| compound | case | functional | remark | result |
|---|---|---|---|---|
| ALD cycle of MoCp2Cl2 then CH3OH depositing Mo thermally on Mo(110) | doses: 10 Pa for 2 s then 100 Pa for 10 s, with 5 s purges | a mean-field microkinetic model on r2SCAN+rVV10//rev-vdW-DF2 (worse than guessing on published processes) | this model missed its lab check; the precursor already loosens a ligand as it lands; the model has no sink for the precursor's carbon, so any that stays limits growth; no growth of Mo, with solid C favoured; that may be false, as this functional puts deposition too far uphill | net growth per cycle (GPC) of Mo at 100 °C 0.00 atoms/nm²; net growth per cycle (GPC) of Mo at 200 °C 0.00 atoms/nm²; net growth per cycle (GPC) of Mo at 300 °C 0.00 atoms/nm²; net growth per cycle (GPC) of Mo at 400 °C 0.00 atoms/nm² |
| Mo(PF3)6/SiHCl3/H2 thermal ALD of MoSi2 on Si-terminated hexagonal MoSi2(10-11) | doses: 10 Pa for 2 s then 100 Pa for 10 s then 100 Pa for 10 s, with 5 s purges | a mean-field microkinetic model on r2SCAN+rVV10//rev-vdW-DF2 (worse than guessing on published processes) | this model missed its lab check; some by-products' volatility is assumed; no growth of MoSi2; that may be false, as this functional puts deposition too far uphill | net growth per cycle (GPC) of Mo at 100 °C 0.00 atoms/nm²; net growth per cycle (GPC) of Si at 100 °C 0.00 atoms/nm²; net growth per cycle (GPC) of Mo at 200 °C 0.00 atoms/nm²; net growth per cycle (GPC) of Si at 200 °C 0.00 atoms/nm²; net growth per cycle (GPC) of Mo at 300 °C 0.00 atoms/nm²; net growth per cycle (GPC) of Si at 300 °C 0.00 atoms/nm² |